Simulation summary

formula  case  method  remark  result
amorphous HfO2 on amorphous SiO2  interstitial H (charge +1; 1.3 Å into the amorphous HfO2 from the interface; nearest its centre are H at 0.0 Å, O at 1.0 Å and O at 2.4 Å) in a stack  PBEsol on HSE06 geometries  atoms' shifts narrowly missed their lab check; one small model of the interface; includes a wider rearrangement of the stack  initial-state shift in the 1s binding energy of one oxygen atom caused by the defect centered 1.0 Å away 1.05 eV; initial-state shift in the 1s binding energy of one oxygen atom caused by the defect centered 2.4 Å away 0.41 eV; initial-state shift in the 1s binding energy of one oxygen atom caused by the defect centered 2.6 Å away 0.34 eV; initial-state Hf 4f BE shift due to the defect for the atom with the lower of 2 distinct values 2.7 Å from its center 0.16 eV; defect-induced chemical shift of the hafnium 4f binding energy (initial state, one atom, higher-valued of 2 environments at 2.7 Å from the defect centre) 0.27 eV; defect-induced O 1s core-level binding energy shift (initial-state approximation, mean of 2 atoms at 3.1 Å from the defect centre, lower-valued of 2 groups there) -0.15 eV
a-Al₂O₃/a-InGaZnO₄ stack  W on Ga's site with added H (charge +4; 6.7 Å into the amorphous InGaZnO4 from the interface; nearest its centre are O at 1.0 Å, H at 1.9 Å and W at 1.9 Å) in a stack  PBEsol on HSE06 geometries  atoms' shifts narrowly missed their lab check; one small model of the interface; includes a wider rearrangement of the stack  initial-state shift in the 1s binding energy of one oxygen atom caused by the defect centered 2.8 Å away 1.40 eV; initial-state shift in the 1s binding energy of one oxygen atom caused by the defect centered 2.9 Å away 0.37 eV; initial-state shift in the 1s binding energy of one oxygen atom caused by the defect centered 3.3 Å away 0.67 eV; initial-state shift in the 1s binding energy of one oxygen atom caused by the defect centered 3.5 Å away 0.91 eV; initial-state shift in the 1s binding energy of one oxygen atom caused by the defect centered 3.6 Å away 0.25 eV; initial-state shift in the 3d binding energy of one indium atom caused by the defect centered 3.9 Å away 0.63 eV